Relaxed structures from a DFT study of Ga on Si's site near the interface of SiO2 on the polar faces of GaN

They can include metastable forms and reference structures, such as a clean host or a free molecule. Learned potentials proposed many of the starting structures, and made any amorphous part.

A periodic cell (Ga159H12N150O146Si65, net moment 1 μB), relaxed in HSE06:
532
Lattice="11.0371 11.4701 0 -11.9201 11.4701 0 0.483 -0.349 25.1699" pbc="T T T"
N -9.173 8.866 0.445
N -3.038 7.21 0.513
N -3.425 18.716 0.502
N 2.279 8.817 0.616
N 4.574 11.048 0.583
N -6.889 11.145 0.613
N -2.116 4.178 0.707
N 0.1 6.471 0.737
N -6.078 8.029 0.689
N 5.394 7.985 0.694
N -2.529 15.65 0.682
N -5.665 16.398 0.744
N 5.795 16.35 0.749
N 2.783 17.207 0.71
N -0.316 17.956 0.717
N 3.186 5.753 0.774
N -0.772 9.554 0.847
N 7.706 10.335 0.846
N 0.573 14.928 0.836
N -1.208 21.044 0.833
N -1.187 1.179 0.909
N 0.993 3.466 0.871
N -3.766 10.36 0.867
N -10.043 11.94 0.859
N 1.451 11.899 0.856
N -1.59 12.643 0.911
N -4.719 13.415 0.891
N 6.734 13.378 0.898
N -7.813 14.217 0.973
N 3.664 14.171 0.971
Ga -7.407 9.372 1.221
Ga -3.884 16.92 1.248
Ga -3.478 5.436 1.268
Ga -1.238 7.733 1.269
Ga 7.16 8.525 1.317
Ga -4.292 8.555 1.333
Ga 4.061 9.283 1.268
Ga -10.45 10.098 1.327
Ga -0.789 16.208 1.349
Ga 1.444 18.539 1.262
Ga -1.65 19.216 1.268
Ga -0.376 4.735 1.381
Ga 4.988 6.222 1.404
Ga 1.836 7.072 1.371
Ga 1.027 10.068 1.356
Ga -5.163 11.604 1.392
Ga 6.291 11.562 1.375
Ga 3.272 12.325 1.352
Ga -8.211 12.379 1.354
Ga -2.926 13.9 1.425
Ga 8.514 13.895 1.438
Ga 2.325 15.462 1.426
Ga 4.552 17.684 1.367
Ga 0.541 1.702 1.506
Ga 2.745 3.996 1.459
Ga -2.021 10.88 1.505
Ga 9.438 10.879 1.495
Ga 0.142 13.158 1.49
Ga -6.032 14.688 1.499
Ga 5.427 14.653 1.527
N -7.392 9.329 3.22
N -3.858 16.972 3.242
N 1.456 18.522 3.245
N -1.667 19.25 3.249
N -0.348 4.721 3.336
N -3.43 5.497 3.257
N 4.973 6.251 3.34
N 1.874 7.034 3.325
N -1.24 7.773 3.26
N -4.298 8.54 3.284
N 7.181 8.53 3.278
N 4.09 9.308 3.264
N 1.006 10.071 3.322
N -5.174 11.601 3.348
N 6.296 11.584 3.336
N -8.249 12.37 3.333
N 3.235 12.35 3.333
N -0.772 16.196 3.309
N 4.539 17.733 3.308
N 0.576 21.546 3.285
N 0.568 1.677 3.424
N 2.755 3.978 3.386
N -2.068 10.845 3.427
N 9.406 10.842 3.416
N 0.144 13.148 3.414
N -2.965 13.91 3.379
N 8.496 13.905 3.389
N -6.051 14.671 3.421
N 5.419 14.662 3.438
N 2.323 15.449 3.36
Ga 0.094 6.516 3.94
Ga -2.985 7.262 3.943
Ga 5.411 8.044 3.944
Ga -6.074 8.055 3.922
Ga -9.133 8.821 3.928
Ga 2.77 17.242 3.941
Ga -0.321 17.993 3.899
Ga -3.415 18.734 3.932
Ga -1.182 21.014 3.948
Ga 0.987 3.472 4.006
Ga -2.12 4.237 3.967
Ga -5.174 4.999 3.977
Ga 3.207 5.764 3.98
Ga 2.337 8.818 3.959
Ga -0.748 9.539 3.965
Ga -3.851 10.321 3.972
Ga 7.623 10.308 3.966
Ga -6.941 11.09 3.958
Ga 4.537 11.071 3.974
Ga 1.464 11.845 3.974
Ga -10.015 11.854 3.966
Ga -1.631 12.642 4.019
Ga 9.833 12.637 4.024
Ga -4.73 13.382 4.001
Ga 6.736 13.364 4.005
Ga 3.634 14.145 3.996
Ga -7.834 14.157 3.999
Ga 0.556 14.944 3.988
Ga -2.544 15.713 3.951
Ga -5.602 16.47 3.978
N 0.99 3.461 5.936
N -2.118 4.242 5.917
N 3.224 5.758 5.919
N 0.112 6.518 5.904
N -2.983 7.275 5.905
N 5.423 8.045 5.913
N -6.06 8.05 5.894
N -9.132 8.828 5.89
N 2.344 8.826 5.918
N -0.741 9.553 5.916
N -3.85 10.323 5.927
N 7.628 10.32 5.922
N -6.938 11.092 5.922
N 4.54 11.087 5.935
N -10.03 11.853 5.918
N 1.449 11.851 5.927
N -4.748 13.389 5.939
N 6.724 13.381 5.941
N 3.629 14.16 5.947
N 0.552 14.932 5.921
N -2.551 15.716 5.904
N -5.615 16.472 5.926
N 5.855 16.471 5.924
N 2.783 17.232 5.887
N -0.317 17.991 5.871
N -3.417 18.746 5.896
N -1.177 21.027 5.899
N -1.637 12.633 5.967
N 9.836 12.631 5.969
N -7.844 14.165 5.951
Ga -0.342 4.725 6.54
Ga 1.898 7.034 6.517
Ga -2.071 10.82 6.546
Ga 9.407 10.816 6.541
Ga -2.983 13.924 6.53
Ga 8.488 13.919 6.535
Ga 5.409 14.685 6.548
Ga 2.304 15.464 6.548
Ga -0.775 16.201 6.523
Ga 1.461 18.507 6.497
Ga -1.652 19.259 6.531
Ga 0.587 1.67 6.564
Ga 2.745 3.989 6.563
Ga -3.435 5.508 6.592
Ga 4.983 6.266 6.58
Ga -1.221 7.79 6.55
Ga -4.298 8.548 6.568
Ga 7.186 8.543 6.57
Ga -7.371 9.312 6.568
Ga 4.108 9.307 6.582
Ga 1.007 10.08 6.581
Ga -5.169 11.602 6.562
Ga 6.309 11.595 6.568
Ga -8.272 12.365 6.551
Ga 3.204 12.362 6.558
Ga 0.149 13.144 6.563
Ga -6.063 14.688 6.554
Ga -3.867 16.978 6.587
Ga 4.536 17.741 6.566
Ga 0.57 21.551 6.568
N 1.924 7.041 8.443
N 1.483 18.512 8.424
N 0.601 1.665 8.519
N 2.713 4.005 8.503
N -0.344 4.711 8.481
N 4.987 6.268 8.542
N -1.223 7.796 8.502
N -4.286 8.556 8.533
N 7.196 8.554 8.534
N -7.354 9.314 8.543
N -2.05 10.809 8.495
N 9.43 10.807 8.49
N -5.159 11.608 8.519
N 6.32 11.605 8.523
N -8.28 12.37 8.503
N 3.197 12.369 8.508
N 0.161 13.137 8.52
N -3.002 13.924 8.459
N 8.474 13.922 8.461
N -6.079 14.698 8.501
N 5.398 14.697 8.496
N 2.272 15.479 8.489
N -0.783 16.183 8.467
N 4.543 17.741 8.53
N -1.66 19.266 8.485
N 0.57 21.56 8.543
N -3.452 5.508 8.555
N 4.124 9.312 8.557
N 1.01 10.09 8.557
N -3.89 16.978 8.552
Ga 0.154 6.517 9.003
Ga -1.656 12.642 9.008
Ga 9.821 12.64 9.007
Ga -0.286 17.987 8.992
Ga -2.114 4.219 9.128
Ga 2.328 8.793 9.144
Ga -6.935 11.131 9.117
Ga 4.543 11.131 9.121
Ga -4.758 13.417 9.124
Ga 6.718 13.417 9.123
Ga -7.872 14.196 9.061
Ga 3.603 14.198 9.054
Ga -2.551 15.69 9.124
Ga 1.888 20.263 9.128
Ga 0.971 3.455 9.186
Ga 3.212 5.769 9.181
Ga -2.975 7.282 9.2
Ga -6.022 8.023 9.2
Ga 5.46 8.022 9.205
Ga -0.737 9.543 9.209
Ga -3.81 10.34 9.162
Ga 7.671 10.338 9.161
Ga -10.018 11.864 9.216
Ga 1.46 11.864 9.225
Ga 0.53 14.929 9.179
Ga -5.656 16.452 9.242
Ga 5.818 16.453 9.235
Ga 2.769 17.24 9.169
Ga -3.411 18.751 9.194
Ga -1.175 21.011 9.198
N 0.221 6.522 10.867
N -1.69 12.655 10.884
N 9.788 12.655 10.882
N -7.933 14.228 10.945
N 3.541 14.231 10.937
N -0.223 17.99 10.858
N -2.127 4.209 11.066
N 3.226 5.764 11.106
N 2.371 8.802 11.092
N -3.741 10.37 11.11
N 7.74 10.371 11.107
N -6.947 11.15 11.102
N 4.532 11.153 11.105
N -4.797 13.428 11.072
N 6.68 13.43 11.069
N -2.567 15.679 11.063
N 2.782 17.237 11.093
N 1.928 20.27 11.074
N 0.892 3.429 11.207
N -2.975 7.273 11.176
N -5.998 8.053 11.22
N 5.484 8.054 11.222
N -0.691 9.488 11.249
N 0.451 14.901 11.201
N 5.772 16.428 11.248
N -3.413 18.743 11.171
N -1.13 20.957 11.241
N -9.995 11.878 11.269
N 1.485 11.877 11.282
N -5.704 16.427 11.256
Ga -7.356 9.339 11.458
Ga 4.126 9.341 11.463
Ga -0.38 4.845 11.599
Ga -0.821 16.315 11.598
Ga 0.43 1.573 11.691
Ga -1.134 7.598 11.664
Ga -1.943 10.911 11.669
Ga 9.537 10.91 11.665
Ga -5.123 11.632 11.691
Ga 6.357 11.634 11.685
Ga -8.179 12.516 11.716
Ga 3.301 12.52 11.72
Ga -0.011 13.045 11.693
Ga -3 13.887 11.653
Ga 8.477 13.887 11.651
Ga -6.201 14.59 11.723
Ga 5.274 14.593 11.713
Ga -1.574 19.067 11.658
Ga 2.713 3.996 11.786
Ga -3.463 5.452 11.769
Ga 1.892 7.001 11.782
Ga 2.27 15.47 11.779
Ga -3.902 16.923 11.771
Ga 1.449 18.472 11.769
Ga -4.212 8.625 11.882
Ga 7.269 8.624 11.878
Ga 1.094 10.035 11.922
Ga 0.656 21.506 11.902
Ga 4.913 6.273 11.96
Ga 4.468 17.739 11.951
O -0.855 6.054 13.048
O -1.294 17.523 13.05
O -0.957 11.815 13.171
O 10.523 11.811 13.167
O -7.029 13.551 13.211
O 4.439 13.552 13.197
H 2.718 3.919 13.316
H 1.678 6.946 13.297
H 2.275 15.408 13.31
H 1.23 18.422 13.284
O -5.27 11.331 13.435
O 6.216 11.338 13.429
O -2.966 13.48 13.418
O 8.517 13.48 13.416
O -3.292 5.321 13.56
O -9.958 9.796 13.64
O -3.732 16.797 13.562
O -4.082 8.965 13.672
O 7.406 8.969 13.666
O 1.477 9.765 13.668
O 4.8 6.422 13.784
O 4.347 17.855 13.777
Si -1.872 5.593 14.241
Si -2.087 12.416 14.24
Si 9.395 12.416 14.236
Si -2.312 17.061 14.244
Si -4.401 10.384 14.393
Si 7.081 10.386 14.385
O -2.973 11.142 14.729
O 8.508 11.142 14.729
Si -6.955 13.915 14.815
Si 4.52 13.925 14.799
O -8.307 8.088 14.912
Si -9.077 9.507 14.939
O 3.553 10.65 14.947
O -5.856 15.122 14.907
O 5.623 15.13 14.876
O -1.325 4.267 14.956
O 3.158 8.09 14.956
Si 2.386 9.509 14.956
O -7.918 10.648 14.995
O -1.77 15.732 14.959
Si 3.943 6.689 15.127
Si 3.493 18.149 15.114
O 2.832 5.498 15.297
O -1.851 6.838 15.276
O -8.403 14.4 15.343
O 3.076 14.41 15.335
O 2.374 16.971 15.318
O -2.291 18.297 15.29
O -0.879 1.697 15.446
O -1.328 13.166 15.454
O 0.991 3.518 15.676
O -5.359 10.269 15.709
O 6.111 10.27 15.692
O -6.488 12.686 15.742
O 4.991 12.691 15.713
O 0.547 14.983 15.682
Si -0.574 3.219 15.922
Si 2.499 4.046 15.919
Si -1.019 14.687 15.928
Si 2.053 15.512 15.932
O -4.098 5.856 16.038
Si -6.723 11.1 15.992
Si 4.744 11.105 15.951
O -4.533 17.305 16.061
Si -5.132 15.783 16.198
Si 6.347 15.8 16.163
O 1.532 9.612 16.311
O 1.076 21.043 16.274
Si -2.947 6.956 16.444
O -6.685 6.782 16.527
O 4.805 6.773 16.542
Si -3.39 18.412 16.456
O -3.272 8.533 16.672
O 8.178 8.515 16.664
O -4.005 14.765 16.731
O 7.475 14.782 16.697
O -1.434 21.324 16.836
O -0.976 9.903 16.872
O -6.274 15.917 17.343
O 5.198 15.92 17.303
O -1.116 3.36 17.458
O 2.623 4.172 17.502
Si 0.495 9.619 17.52
Si 9.013 9.649 17.48
Si -2.451 9.667 17.505
O -7.203 10.836 17.513
O 4.238 10.851 17.462
O -1.554 14.832 17.467
O 2.179 15.609 17.517
Si 0.04 21.051 17.48
O -3.372 10.982 17.701
O 8.112 10.978 17.667
Si 4.842 17.412 17.848
Si 5.295 5.945 17.872
O -2.352 6.475 17.868
O -2.79 17.957 17.887
Si -2.643 3.216 18.035
Si -3.074 14.684 18.062
O 0.526 8.189 18.3
O 0.096 19.627 18.267
O -10.592 10.781 18.504
O 0.911 10.804 18.559
O -4.865 6.436 18.681
O 6.625 6.433 18.72
O -3.306 13.302 18.842
O 8.154 13.298 18.805
Si 2.75 4.908 18.91
O 4.077 5.845 18.927
Si 2.322 16.35 18.925
O 3.639 17.299 18.912
O -2.089 9.218 19.024
O 9.372 9.209 19.003
Si -7.018 11.341 19.039
Si 4.445 11.328 18.991
Si -3.89 11.81 19.011
Si 7.572 11.805 18.967
O -3.108 4.367 19.084
Si -3.334 5.974 19.058
O 5.984 11.785 19.114
O -3.53 15.844 19.107
Si -3.755 17.451 19.09
O 1.468 5.843 19.215
O -5.479 11.795 19.176
O 1.044 17.295 19.227
O -7.917 12.671 19.281
O 3.556 12.652 19.285
Si 0.986 7.336 19.602
Si 0.578 18.801 19.576
O 2.893 3.686 19.934
O 4.05 10.065 19.948
O -7.428 10.115 20.043
Si -10.747 11.346 20.017
O 2.48 15.14 19.961
Si 0.771 11.343 20.088
O 1.597 1.427 20.172
O 2.255 8.093 20.25
Si -8.848 13.591 20.244
O 1.848 19.577 20.202
Si 9.418 10.125 20.342
O 8.138 11.099 20.318
O 1.2 12.892 20.276
Si 2.682 13.581 20.294
Si -2.035 10.114 20.378
O -3.304 11.104 20.352
O -2.874 6.621 20.454
O -0.753 11.08 20.531
O 10.684 11.114 20.464
O -3.265 18.088 20.489
O -0.653 18.675 20.639
O -0.255 7.164 20.651
Si -8.609 9.427 20.93
Si 2.916 9.414 20.914
O -9.797 10.519 21.025
O 1.743 10.513 21.073
Si -1.718 7.375 21.301
Si -2.105 18.879 21.303
O -2.029 8.954 21.485
O -2.461 20.453 21.468
O -8.132 13.655 21.68
O 3.491 13.657 21.688
O 4.913 11.518 22.314
O 3.395 8.955 22.402
O -6.444 11.729 22.397
O -8.242 8.984 22.455
O -1.84 6.772 22.827
Si 4.385 12.945 22.808
Si -7.185 13.073 22.824
O -2.124 18.356 22.865
O 5.643 8.898 23.013
O -5.8 9.006 23.433
O -0.446 4.59 23.542
O 1.182 7.594 23.493
O 4.491 15.988 23.483
O -0.861 16.078 23.531
O -4.697 17.834 23.543
O 0.727 19.106 23.505
O -1.72 2.219 23.631
O -3.126 4.419 23.643
O 2.295 4.881 23.637
O 5.073 5.267 23.574
O -1.968 13.644 23.599
O 5.586 13.725 23.567
O -6.222 14.135 23.563
O -3.528 15.646 23.552
O 1.894 16.51 23.562
O 1.085 1.154 23.741
O -4.532 6.58 23.65
O 0.747 12.443 23.673
Si 2.509 8.469 23.805
O -3.222 8.637 23.847
O 8.102 8.632 23.792
O 9.837 10.628 23.828
Ga 5.509 10.652 23.765
Ga -5.875 10.755 23.791
O -4.117 11.242 23.843
O 7.248 11.152 23.813
O 3.814 18.413 23.806
Si 1.87 20.173 23.782
Ga 0.748 5.875 23.938
Si -2.975 7.055 23.944
O 3.706 7.167 23.898
Ga 5.667 7.271 23.935
O 1.909 10.035 23.935
O -9.85 10.187 23.889
O -1.564 10.585 23.858
Ga -5.29 15.746 23.937
Ga 0.328 17.368 23.922
Si -3.319 18.565 23.934
O -8.251 12.486 23.959
O 3.3 12.455 23.975
Si -2.081 15.173 24.02
Ga 6.151 15.484 23.964
Ga -0.658 0.867 24.109
Si -1.705 3.761 24.055
Si -5.757 7.591 24.088
Ga -0.985 12.272 24.109
Si 3.338 16.871 24.083
Si 3.613 5.537 24.186
Si 8.382 10.145 24.257
Si -3.041 10.161 24.273
Si 1.954 11.602 24.259
Si -9.635 11.735 24.273
H 1.494 3.082 25.019
H -0.323 9.316 25
H -4.231 13.033 25.038
H 7.181 13.013 25.044
H 1.077 14.534 24.984
H -0.769 20.808 24.988
H 4.228 13.834 25.128
H -7.229 13.919 25.128
